ordered Mg$_{0.25}$Zn$_{0.75}$Se (P$\bar{4}$3m, cubic), iridium-for-zinc substitution (Ir$_\text{Zn}$), alloy with an ordered atomic arrangement by DFT-r2SCAN -> d$_{NN}$(Ir–Se) at q = +2 2.40 Å, off-center displacement of Ir (charge state +2) 0.01 Å, d$_{NN}$(Ir–Se) at q = +1 2.45 Å, off-center displacement of Ir (charge state +1) 0.02 Å, d$_{NN}$(Ir–Se) at q = 0 2.51 Å, off-center displacement of Ir (charge state 0) 0.01 Å